First-principles data

DFT-PBEsol run on tetragonal ZnSiAs2 (space group I-42d, #122), constrained to the CdSiAs2 lattice finished: minimum optical phonon frequency ω_min at the Γ point (imaginary modes negative) = 79.12 cm⁻¹